VHfSrO5 (C2/c) by r²SCAN+U shifted to the HSE06 gap → refractive index at 589 nm (at 7° from a) 1.95, refractive index at 589 nm (nearly perpendicular to the ab plane) 1.99, refractive index at 589 nm (along b) 2.03
ZnCu2Pd (P4/mmm) by r²SCAN → field gradient Vzz (Pd) -4.25 ×10²¹ V/m², field gradient's asymmetry (Pd) 0.00, quadrupole coupling size (Pd) 67.8 MHz, highest NQR line (Pd) 20.3 MHz, field gradient Vzz (Cu) 3.55 ×10²¹ V/m², field gradient's asymmetry (Cu) 0.64
GaNiSi (F-43m) by r²SCAN → volume 13.8 Å³/atom
InHf3C2 MAX phase by r²SCAN → nearest neighbours (Hf–C) 2.23 Å, nearest neighbours (Hf–In) 3.14 Å
Rb2LiCmCl6 (Fm-3m) by r²SCAN+rVV10 → formation energy -2.41 eV/atom
Cs4Al2S5 (P-1) by r²SCAN+rVV10 → electron mass (at 19° from [101]) 0.43 m_e, electron mass (at 8° from [1−1−1]) 0.54 m_e, electron mass (at 25° from [11−1]) 0.92 m_e
Cr2InS4 (Fd-3m) by r²SCAN → electrons per atom (filled shells, In 5s) 1.1, band centre from the Fermi level (filled shells, In 5s) -7.50 eV, electrons per atom (filled shells, In 5p) 1.5, electrons per atom (filled shells, Cr 3d) 4.7, band centre from the Fermi level (filled shells, Cr 3d) -3.21 eV, electrons per atom (filled shells, S 3p) 4.7
C22H4F8O2 (P-1) by r²SCAN+rVV10 → mean Bader basin volume (C) 8.7 Å³, mean Bader basin volume (H) 5.1 Å³, mean Bader basin volume (O) 16.3 Å³, mean Bader basin volume (F) 15.3 Å³
CaMnSe2O8 (R-3) by r²SCAN+U → other spins edge below the valence band top 1.48 eV, other spins edge above the conduction band bottom 0.24 eV
C9H11FN6O2 (P-1) by r²SCAN+rVV10 → electron mass (at 15° from [111]) 2.2 m_e, electron mass (at 23° from [11−1]) 4.3 m_e, electron mass (at 25° from [1−10]) 16 m_e
Ga4Zn5Mg2 (Immm) by r²SCAN → resistivity times mean free path along worst axis 17.4 ×10⁻¹⁶ Ω m²
CeBaLiSe3 (Cmcm) by r²SCAN+rVV10 → volume 28.0 Å³/atom